formula & space group & method & result \\
\hline
orthorhombic KPtPaS$_3$ & Cmcm & DFT (r2SCAN) & electron effective mass m$_n$* (density of states) 16 m0; effective density of states for electrons at T = 300 K 1.6e+21 per cm³; gap to the next-higher conduction band 0.00 eV; hole effective mass m$_p$* 1.5 m0; effective hole mass for density of states calculations 3.2 m0; effective density of states in the valence band at 300 K 1.4e+20 per cm³ \\
C3H9Cl2N5 & P-1 & r2SCAN+rVV10 & electron effective mass m$_n$* (density of states) 3.9 m0; effective density of states for electrons at T = 300 K 1.9e+20 per cm³; gap to the next-higher conduction band 0.04 eV; hole effective mass m$_p$* 7.4 m0; effective hole mass for density of states calculations 7.2 m0; effective density of states in the valence band at 300 K 4.8e+20 per cm³ \\
monoclinic RbFeZrSe$_3$ & P2$_1$/m & r2SCAN+rVV10 & electron effective mass m$_n$* (density of states) 1.5 m0; effective density of states for electrons at T = 300 K 4.6e+19 per cm³; ΔE to next CB (same spin) 0.12 eV; hole effective mass m$_p$* 7.9 m0; effective hole mass for density of states calculations 5.3 m0; effective density of states in the valence band at 300 K 3.1e+20 per cm³ \\
orthorhombic Ag$_7$S$_2$ClF$_2$ & Imm2 & DFT (r2SCAN) & electron effective mass m$_n$* (density of states) 0.37 m0; effective density of states for electrons at T = 300 K 5.6e+18 per cm³; gap to the next-higher conduction band 1.16 eV; hole effective mass m$_p$* 1.7 m0; effective hole mass for density of states calculations 2.5 m0; effective density of states in the valence band at 300 K 9.7e+19 per cm³ \\
trigonal CsEuCr$_2$O$_8$ & P-3m1 & DFT (r2SCAN) & electron effective mass m$_n$* (density of states) 6.7 m0; effective density of states for electrons at T = 300 K 4.3e+20 per cm³; ΔE to next CB (same spin) 2.00 eV; energy separation to the opposite-spin conduction band minimum 2.08 eV; hole effective mass m$_p$* 14 m0; effective hole mass for density of states calculations 12 m0 \\
monoclinic C$_{18}$H$_{14}$N$_2$O$_2$S$_2$ & P2$_1$/c & r2SCAN+rVV10 & electron effective mass m$_n$* (density of states) 7.9 m0; effective density of states for electrons at T = 300 K 5.6e+20 per cm³; gap to the next-higher conduction band 0.00 eV; hole effective mass m$_p$* 8.7 m0; effective hole mass for density of states calculations 8.6 m0; effective density of states in the valence band at 300 K 6.3e+20 per cm³ \\
triclinic La$_4$Co$_3$RuO$_{12}$ & P-1 & r2SCAN+U & electron effective mass m$_n$* (density of states) 6.6 m0; effective density of states for electrons at T = 300 K 4.2e+20 per cm³; ΔE to next CB (same spin) 0.01 eV; energy separation to the opposite-spin conduction band minimum 1.23 eV; hole effective mass m$_p$* 1.6 m0; effective hole mass for density of states calculations 1.7 m0 \\
CmVO4 & I41/amd & DFT (r2SCAN) & electron effective mass m$_n$* (density of states) 1.2 m0; effective density of states for electrons at T = 300 K 3.5e+19 per cm³; ΔE to next CB (same spin) 0.53 eV; hole effective mass m$_p$* 10 m0; effective hole mass for density of states calculations 13 m0; effective density of states in the valence band at 300 K 1.2e+21 per cm³ \\